Simulation summary

| crystal | method | remark | result |
|---|---|---|---|
| interstitial H in amorphous In-Ga-Zn oxide (In:Ga:Zn = 1:1:2) | DD-PBE0 | a learned potential made the glass; not checked against measurements | site-to-site spread (1σ) in the (+1/-1) defect level with only the hydride included in charge state -1 0.20 eV |
| an O vacancy in amorphous InGaZnO4 of low density (5.53 g/cm³) | HSE06 | a learned potential made the glass; not checked against measurements; the RPA puts such levels lower in energy; some of its traps are shallow in r2SCAN, and may ionise in a larger cell | σ of ε(+2/0) over sites 0.27 eV; σ of ε(+2/0) over sites, after any downhill hop at each charge 0.28 eV; std. dev. over sites of the (+2/0) charge-state transition level, both charges at a fixed site 0.29 eV |